Simulation summary

r²SCAN run on TaW2ReB4 in Pmm2 finished: density = 15.47 g/cm³, energy above competing phases = 90 meV/atom, cohesive energy = 7.45 eV/atom, states at Fermi level = 0.42 per eV per atom
PBE run on Rh7Sc8 in Pm-3m finished: density = 6.69 g/cm³, energy above competing phases = 37 meV/atom, cohesive energy = 5.78 eV/atom, states at Fermi level = 0.63 per eV per atom
r²SCAN run on AgNa2NbO2 in P-6m2 finished: density = 5.54 g/cm³, energy above competing phases = 77 meV/atom, cohesive energy = 4.44 eV/atom, states at Fermi level = 0.10 per eV per atom
r²SCAN run on InRbSn2 in P2_12_12_1 finished: density = 5.44 g/cm³, energy above competing phases = 22 meV/atom, cohesive energy = 2.66 eV/atom
PBE run on CrAsTe in P213 finished: density = 6.52 g/cm³, energy above competing phases = 20 meV/atom, cohesive energy = 3.31 eV/atom
r²SCAN run on FeO6RhSr2 in R-3m finished: density = 5.78 g/cm³, energy above competing phases = 32 meV/atom, cohesive energy = 5.11 eV/atom, states at Fermi level = 0.26 per eV per atom
r²SCAN run on CoO4V in P4/nmm finished: density = 4.47 g/cm³, energy above competing phases = 168 meV/atom, cohesive energy = 5.28 eV/atom
r²SCAN+U run on CdI2-type I2Mn finished: density = 4.74 g/cm³; vs measured: density = 5.01 g/cm³ (CdI2 type, from X-ray lattice parameters, X-ray diffraction)